DFT results

According to HSE06 on r2SCAN geometries, an O atom (bonded to 2 In and 1 Ga; 2.08 Å from the defect) at an O vacancy with two H 3.5 and 4.1 Å away (charge 0; as two H on metals; the missing O was bonded to 1 In and 2 Ga; the metals nearest to the vacant site are Ga at 2.0 Å, In at 2.0 Å, Ga at 2.3 Å, In at 3.0 Å and In at 3.5 Å) in amorphous InGaO_x (In/Ga = 1/2) (remark: such values missed their lab check; a learned potential made the glass) has a quadrupole coupling C_Q of ¹⁷O of 4.29 MHz. At the HSE06 on r2SCAN geometries level, an O atom (bonded to 1 In, 1 Ga and 1 Zn at 1.84 to 2.04 Å) in non-crystalline In–Ga–Zn oxide with [In]:[Ga]:[Zn] = 1:4:1 (defect-free quenched configuration #4) (remark: such values missed their lab check; a learned potential made the glass) shows a quadrupole coupling C_Q of ¹⁷O of 5.85 MHz. According to LAK on r2SCAN geometries, an O atom (bonded to 5 Zn; to 4 Zn without the defect; 3.53 Å from the defect) at an O vacancy with one H 4.0 Å away (charge -1; as H on metal; the missing O was bonded to 4 Zn; the metals nearest to the vacant site are In at 1.9 Å, Zn at 2.0 Å, Zn at 2.0 Å, Zn at 2.0 Å and In at 3.2 Å) in amorphous In-Zn oxide (In:Zn = 1:5) (remark: such values missed their lab check; a learned potential made the glass; it may ionize in a larger cell; metals trap two of the electrons, and in HSE06 such forms are almost never as stable as charge +1) has a quadrupole coupling C_Q of ¹⁷O of -2.61 MHz. At the LAK on r2SCAN geometries level, an O atom (bonded to 3 Ga; 3.91 Å from the defect) at interstitial H (charge -1; as H on metal; nearest metals Ga at 1.5 Å, In at 2.5 Å, Ga at 2.8 Å, Ga at 2.9 Å and Ga at 3.2 Å) in amorphous InGaO_x (In/Ga = 1/5) (remark: such values missed their lab check; a learned potential made the glass; usually not the lowest form at this charge) shows a quadrupole coupling C_Q of ¹⁷O of 6.07 MHz. At the r²SCAN level, an O atom (bonded to 2 In and 2 Zn; 3.71 Å from the defect) at interstitial H (charge -1; as a hydroxyl; nearest metals Zn at 2.5 Å, In at 2.5 Å, Zn at 2.5 Å, In at 2.9 Å and Zn at 3.1 Å) in amorphous In-Zn oxide (In:Zn = 2:1) (remark: such values missed their lab check; a learned potential made the glass; it may ionize in a larger cell; metals trap two of the electrons, and in HSE06 such forms are almost never as stable as charge +1) shows a quadrupole coupling C_Q of ¹⁷O of 2.20 MHz and a field-gradient asymmetry η of 0.27. At the HSE06 on r2SCAN geometries level, an O atom (bonded to 2 In and 2 Zn; 3.72 Å from the defect) at an O vacancy (charge +2; the missing O was bonded to 2 In and 1 Ga; nearest metals Ga at 1.8 Å, In at 2.4 Å, In at 2.6 Å, Zn at 3.2 Å and In at 3.5 Å) in non-crystalline In–Ga–Zn oxide with [In]:[Ga]:[Zn] = 5:1:6 (remark: such values missed their lab check; a learned potential made the glass) shows a quadrupole coupling C_Q of ¹⁷O of 4.65 MHz. At the HSE06 on r2SCAN geometries level, an O atom (bonded to 2 In and 1 Ga at 1.82 to 2.19 Å) in non-crystalline In–Ga–Zn oxide with [In]:[Ga]:[Zn] = 3:2:1 (defect-free quenched configuration #8) (remark: such values missed their lab check; a learned potential made the glass) shows a quadrupole coupling C_Q of ¹⁷O of 5.99 MHz. At the r²SCAN level, an O atom (bonded to 3 Ga at 1.82 to 1.95 Å) in amorphous Ga-Zn oxide (Ga:Zn = 5:1) (defect-free, quenched sample 7) (remark: such values missed their lab check; a learned potential made the glass) shows a quadrupole coupling C_Q of ¹⁷O of 4.54 MHz and a field-gradient asymmetry η of 0.25. At the HSE06 on r2SCAN geometries level, an O atom (neighbours Ga at 1.91 Å (which has 4 O), Zn at 1.96 Å (4 O), Zn at 2.04 Å (4 O), Zn at 2.07 Å (4 O); 2.21 Å from the defect) at an O vacancy (charge +2; the missing O was bonded to 2 Ga and 2 Zn; nearest metals Ga at 2.1 Å, Zn at 2.2 Å, Zn at 2.4 Å, Ga at 2.4 Å and Zn at 3.2 Å) in amorphous In-Ga-Zn oxide (In:Ga:Zn = 2:1:3) (remark: such values missed their lab check; a learned potential made the glass; the sign means little, as η is near 1) shows a quadrupole coupling C_Q of ¹⁷O of -2.44 MHz and a field-gradient asymmetry η of 0.96. According to LAK on r2SCAN geometries, an O atom (of a hydroxyl; neighbours Ga at 1.99 Å (which has 3 O), Zn at 2.01 Å (4 O), Zn at 2.08 Å (4 O); H at 1.033 Å; 1.03 Å from the defect) at interstitial H (charge -1; as a hydroxyl; nearest metals Ga at 2.4 Å, Zn at 2.5 Å, Zn at 2.5 Å, Zn at 2.7 Å and Zn at 2.7 Å) in amorphous GaZnO_x (Ga/Zn = 1/2) (remark: such values missed their lab check; a learned potential made the glass; metals trap two of the electrons, and in HSE06 such forms are almost never as stable as charge +1; includes a lasting rearrangement of the glass) has a quadrupole coupling C_Q of ¹⁷O of 2.68 MHz and a field-gradient asymmetry η of 0.84. According to r²SCAN, an O atom (bonded to 3 In and 1 Ga; 3.52 Å from the defect) at an O vacancy holding one H (charge +1; as H on metal; the missing O was bonded to 3 In and 1 Ga; nearest metals Ga at 2.0 Å, In at 2.1 Å, In at 2.2 Å, In at 2.4 Å and In at 3.6 Å) in amorphous In-Ga oxide (In:Ga = 3:1) (remark: such values missed their lab check; a learned potential made the glass) has a quadrupole coupling C_Q of ¹⁷O of -2.31 MHz and a field-gradient asymmetry η of 0.57. According to HSE06 on r2SCAN geometries, an O atom (bonded to 2 In and 1 Ga; 3.96 Å from the defect) at interstitial H (charge -1; as a hydroxyl; nearest metals Ga at 2.4 Å, Ga at 2.5 Å, In at 2.6 Å, Ga at 2.8 Å and In at 3.2 Å) in non-crystalline In–Ga–Zn oxide with [In]:[Ga]:[Zn] = 2:3:1 (remark: such values missed their lab check; a learned potential made the glass; the structure isn't a minimum in HSE06; metals trap two of the electrons, and in HSE06 such forms are almost never as stable as charge +1) has a quadrupole coupling C_Q of ¹⁷O of 5.88 MHz.